Simulation summary

## TaWHf2C4 [C2/m]
PET-OMat-S (machine-learned potential) results
incompressibility: 284 GPa

## Sn2VSe6 [C2/m]
HSE06+D3(BJ) results
remark: doubtful: the k-mesh, or the interpolation on it, may be too coarse
magnetic moment: 0.13 μ_B/atom

## Cd2SnGeAs4 [Aem2]
GGA-PBEsol results
formation energy from the elements: -0.04 eV per atom

## Pt3Ag2IrMo2 [Pmm2]
PET-OMat-S (machine-learned potential) results
cell volume per atom: 15.7 Å³ per atom